| Compound | Symmetry | Case | Functional | Result |
|---|---|---|---|---|
| La₃GdHf₄O₁₄ | No. 166 | - | r2SCAN | VB effective density of states at 300 K 1.3e+20 cm^-3; splitting between the top valence band and the next same-spin band 0.00 eV; energy separation between the spin-up and spin-down valence-band maxima 0.01 eV |
| HfVFe₄ | No. 216 | - | r2SCAN | principal component of the electric field gradient at the hafnium site 0.00 ×10²¹ V/m²; principal component of the electric field gradient at the vanadium site 0.00 ×10²¹ V/m²; principal component of the electric field gradient at the iron site -6.34 ×10²¹ V/m²; quadrupole asymmetry parameter for iron 0.00 |
| SrMg3Cu | P21/m | - | r2SCAN | ε2^inter(0.5 eV) 116; ε2^inter(0.75 eV) 60; ε2^inter(1 eV) 39; ε2^inter(1.25 eV) 26; ε2^inter(1.5 eV) 20; ε2^inter(2 eV) 12 |
| CsK₂ScF₆ | No. 14 | - | r2SCAN | per-atom electron population of the occupied F(2p) states 5.7; mean energy of the filled fluorine 2p states measured from the valence band edge -0.82 eV |
| NaPtF₆ | No. 149 | - | r2SCAN | net spin moment 0.0 μB per atom |
| BaPtBiSb | Cmcm | 121Sb Mössbauer spectrum | r2SCAN+rVV10 | Sb Mössbauer shift δ (w.r.t. InSb) -0.46 mm/s; antimony nuclear quadrupole coupling e²Qq -13.83 mm/s; principal component of the electric field gradient at the antimony site 31.5 ×10²¹ V/m²; quadrupole asymmetry parameter for antimony 0.70 |
| Ca₂Au₃InAl₄ | No. 115 | - | r2SCAN | V/N 21 A^3/atom |
| SrCa₄Mg₂ | No. 65 | - | r2SCAN | worst-axis ρ0λ 22.8 ×10⁻¹⁶ Ω m² |
| YTi₂Rh₃ | No. 123 | - | r2SCAN | average atomic basin volume of yttrium from Bader analysis 15.2 Å^3; average atomic basin volume of titanium from Bader analysis 9.3 Å^3; average atomic basin volume of rhodium from Bader analysis 21.7 Å^3 |
| BaBiBS₄ | No. 12 | - | r2SCAN shifted to the HSE06 gap | refractive index n at 33° from [100] (λ = 589 nm) 2.38; refractive index at 589 nm at 22° to the c axis 2.62; n (E ∥ b, λ = 589 nm) 2.95 |
| FrSnSe₃ | No. 2 | - | r2SCAN+rVV10 | shortest Se–Se bond length 2.40 Å; nearest-neighbour bond length d(Sn–Se) 2.54 Å; nearest-neighbour bond length d(Fr–Se) 3.68 Å |
| Hf₄Ni₄Si₇ | No. 139 | - | r2SCAN | avg. Im ε_inter for λ from 800 to 2500 nm 34 |